{"formula": "RbTaO3", "sg": "Cmcm", "xc": "r²SCAN", "enthalpy of formation [eV atom⁻¹]": -2.80}